With HSE06 (partly with r2SCAN force constants) + T-matrix and Boltzmann transport, we obtain for a Bi substitutional on Ge in zinc-blende Ge₀.₅Si₀.₅ (ordered model, charge +1, no free-carrier scattering, 1e20 defects/cm³) (remark: the same calculation in r2SCAN missed its lab check on dopants that give free carriers; the real, disordered material conducts heat much less well) an average defect scattering rate of 0.5 THz phonons from the force-constant difference alone of 0.0011 ns⁻¹, an average defect scattering rate of 1 THz phonons from the force-constant difference alone of 0.019 ns⁻¹, an average defect scattering rate of 1.5 THz phonons from the force-constant difference alone of 0.13 ns⁻¹, an average defect scattering rate of 2 THz phonons from the force-constant difference alone of 0.70 ns⁻¹, an average defect scattering rate of 3 THz phonons from the force-constant difference alone of 24 ns⁻¹ and an average defect scattering rate of 4 THz phonons from the force-constant difference alone of 14 ns⁻¹.
With PBEsol (partly with r2SCAN force constants) + T-matrix and Boltzmann transport, we obtain for a Li substitutional on C in 3C-silicon carbide (charge +3, Li relaxed off the site, like an interstitial beside a vacancy, no free-carrier scattering, 1e20 defects/cm³) (remark: the same calculation in r2SCAN missed its lab check on dopants that give free carriers; the defect's scattering is probably a little low; from a small supercell, whose images affect the defect strongly) an average defect scattering rate of 2 THz phonons from the force-constant difference alone of 0.57 ns⁻¹, an average defect scattering rate of 3 THz phonons from the force-constant difference alone of 4.5 ns⁻¹, an average defect scattering rate of 4 THz phonons from the force-constant difference alone of 36 ns⁻¹, an average defect scattering rate of 6 THz phonons from the force-constant difference alone of 200 ns⁻¹, an average defect scattering rate of 8 THz phonons from the force-constant difference alone of 140 ns⁻¹ and an average defect scattering rate of 12 THz phonons from the force-constant difference alone of 130 ns⁻¹.